According to DFT-PBEsol, a (11-20)-oriented trigonal TlCoBiCl6 surface (#149) (thickness t = 10.0 Å) has a surface energy of 0.2 J/m2.
According to DFT-HSE06, a (001)-oriented orthorhombic YScPd surface (#62) (thickness t = 16.6 Å) has a density of states within about 0.2 eV of the Fermi level of 0.915 states/eV per atom.
At the DFT-HSE06 level, orthorhombic InGa2P2Sb (#44) shows a calculated band gap of 0.8 eV.
According to DFT-HSE06, monoclinic SrCa2Cu9 (#12) has a density of states within about 0.4 eV of the Fermi level of 0.336 states/eV per atom.
According to MACE-MPA-0+D3(BJ) (machine-learned potential), neutral Sb on the Al site (site 5 of 5) in monoclinic InAl5Sb6 (#6) (24-atom supercell, referenced to the pure elements) has a formation energy of 1.1 eV.
According to DFT-HSE06, Te substituting for Se in Pb2Cd2S3Se (R-3m) (1 in 4) has a calculated widest gap near the Fermi level of 1.103 eV and a calculated gap between filled and empty levels of 1.103 eV.
According to DFT-PBEsol, a (010)-oriented monoclinic MgCd4Se2Te3 surface (#8) (thickness t = 8.9 Å) has an ionization potential of 5.6 eV.
At the DFT-r2SCAN level, neutral interstitial B in cubic LaAg5 (#216) (24-atom host supercell) shows a largest shift of a host atom of 0.489 Å.
At the BLYP+D3 level, a neutral Te vacancy (site 4 of 7) in CdZn6Te7 (R3m) (42-atom cell, from the pure elements) (remark: doubtful: it includes the strain energy of another functional's geometry) shows a formation energy of 3.0 eV.
At the DFT (LDA) level, D019 trinickel aluminide shows a formation energy of -0.5 eV/atom. As measured, Ni3Al (α', Pm-3m) has a formation enthalpy of -150.8 kJ/mol, or -0.3907 eV/atom.
According to PET-MAD-S 1.6 (machine-learned potential), rhombohedral Hf5ZrS3 (#146) has a volume of 19 Å³/atom.
At the DFT-HSE06 level, Hf2Ti6C5 (Cm) shows a density of states within about 0.4 eV of the Fermi level of 0.344 states/eV per atom.
At the DFT-PBEsol level, rhombohedral LaPtPdIn (#160) shows an elastic constant C13 of 62.86 GPa, an elastic constant C33 of 103.5 GPa, an elastic constant C44 of 31.13 GPa, a Poisson's ratio (Hill average) of 0.333, a longitudinal speed of sound in a polycrystal of 3.580 km/s and a transverse speed of sound in a polycrystal of 1.792 km/s.
According to DFT-r2SCAN, vanadium substituting for Te in orthorhombic Ag2TeSe4 (#55) (1 in every 4 substituted) has a lattice constant a of 5.576 Å, a lattice constant b of 15.08 Å, a lattice constant c of 4.010 Å, a mean distance from the doped site to its 6 nearest neighbours of 2.607 Å and a change in volume per atom of -3.981 %.
According to DFT-r2SCAN, a (010)-oriented monoclinic Ag2GeS3 surface (#9) (thickness t = 18.1 Å) has an ionization potential of 6.0 eV.
According to rMS-RPBEl, a (11-20)-oriented rhombohedral NaCrSe2 surface (#160) (thickness t = 5.6 Å) has a largest spin moment on one atom of 3.350 μB.